Calculated properties

α-PbO2 (space group Pbcn) by HSE06 + spin-orbit coupling => electron mass in the lightest direction 0.10 m_e, electron mass in the heaviest direction 0.12 m_e, electron density of states mass 0.10 m_e, effective density of conduction states at 300 K 8.4e+17 per cm³, hole mass 1.3 m_e, hole mass in the lightest direction 0.51 m_e
YCu2Al (space group Fm-3m) by DFT (r2SCAN) => states at the Fermi level per eV per atom of its element (Y 4d) 0.61, states at the Fermi level per eV per atom of its element (Cu 3d) 0.10, states at the Fermi level per eV per atom of its element (Al 3p) 0.38
Rh2CoAl (space group P4/mmm) by DFT (r2SCAN) => permittivity at 633 nm (ε1) 2.5, permittivity at 633 nm (ε2) 24
K3Bi3SnO8 (space group R-3m) by DFT (r2SCAN) => energy above hull 103 meV/atom, cohesive energy 3.83 eV/atom, density 6.16 g/cm³, formation energy with spin-orbit coupling -1.379 eV/atom
Nb2PtAu (space group I4/mmm) by DFT (r2SCAN) => interband ε2 (0.5 eV) 59, interband ε2 (0.75 eV) 42, interband ε2 (1 eV) 40, interband ε2 (1.25 eV) 38, interband ε2 (1.5 eV) 33, interband ε2 (2 eV) 21
CaFeTeO6 (space group P-31c) by r2SCAN+U => field gradient Vzz (Ca) -2.21 ×10²¹ V/m², field gradient's asymmetry (Ca) 0.39, quadrupole coupling size (Ca) 2.18 MHz, highest NQR line (Ca) 0.460 MHz, field gradient Vzz (Fe) -1.89 ×10²¹ V/m², field gradient's asymmetry (Fe) 0.96
AgGa(SeO3)2 (space group Pnma) by DFT (r2SCAN) => mean Bader basin volume (Ag) 19.1 Å³, mean Bader basin volume (Ga) 7.0 Å³, mean Bader basin volume (Se) 14.4 Å³, mean Bader basin volume (O) 12.8 Å³
RbTlSnS3 (space group Cmcm) by r2SCAN+rVV10 => field gradient Vzz (Rb) 1.50 ×10²¹ V/m², field gradient's asymmetry (Rb) 0.15, quadrupole coupling size (Rb) 4.84 MHz, highest NQR line (Rb) 2.43 MHz, field gradient Vzz (Tl) 1.43 ×10²¹ V/m², field gradient's asymmetry (Tl) 0.18
SrRhTeO6 (space group P312) by r2SCAN shifted to the HSE06 gap => calculated onset above band gap 0.02 eV, onset of direct absorption at 10 per μm 2.03 eV, direct absorption at 589 nm 16 per μm, efficiency of an ideal solar cell 0.5 μm thick by direct absorption 21.4 %
Tl2Se3 (space group C2/c) by r2SCAN+rVV10 => electron effective mass 0.22 electron masses
Pr2OSe2 (space group P2_1/c) by DFT (r2SCAN) => elastic constant (C44) 39.2 GPa, elastic constant (C55) 31.0 GPa, elastic constant (C66) 44.7 GPa, elastic constant (C15) -9.5 GPa, elastic constant (C25) -3.5 GPa, elastic constant (C35) -6.3 GPa
MgCoIn2 (space group Cmcm) by DFT (r2SCAN) => site moments (Mg) -0.04 μB, site moments (Co) 1.29 μB
KPbF3 (space group P2_13) by DFT (r2SCAN) => mean Bader basin volume (K) 20.1 Å³, mean Bader basin volume (Pb) 23.6 Å³, mean Bader basin volume (F) 18.1 Å³
RbAuHfTe3 (space group P2_1/m) by r2SCAN+rVV10 => band centre from the valence band top (filled shells, Te 5s) -11.58 eV, electrons per atom (filled shells, Te 5p) 4.6, band centre from the valence band top (filled shells, Te 5p) -3.00 eV
VZn2Ga (space group P4/mmm) by DFT (r2SCAN) => volume 13.9 Å³ per atom
MgAu3In (space group Cm) by DFT (r2SCAN) => states at the Fermi level 0.23 per eV per atom